## NiAg (space group R-3m)
GGA-PBEsol results
remark: doubtful
net magnetization: 0.26 μB per atom

## ZrIr2Zn (space group P4/mmm)
LAK results
formation energy: -0.77 eV/atom